| Formula | Space group | System | Method | Result |
|---|---|---|---|---|
| HfTa₅Mo₆ | No. 71 | - | DFT (PBEsol) | energy of formation -0.15 eV per atom |
| Y₂Rh₅P₂ | No. 123 | Se_P defect, 1-in-8 replacement | DFT (PBEsol) | density of states within about 0.4 eV of the Fermi level 0.465 states/eV per atom |
| Co4CuGa5 | P4/mmm | (110) surface, 4.0 Å film | r2SCAN+rVV10 | work function 4.59 eV |
| TiCuGeSi(100) surface | No. 129 | 7.2 Å thick film | hybrid DFT (HSE06) | work function 4.44 eV |